When a 2D form of Y2CI2 (space group P-3m1) (2 layers thick) is calculated with r2SCAN+rVV10, the calculated minimum vertical band gap is 1.147 eV.
When SrLa3Zn2 (space group P4/mmm) is calculated with HSE06 (remark: doubtful: it includes the strain energy of another functional's geometry), the heat of formation is -0.2 eV atom⁻¹.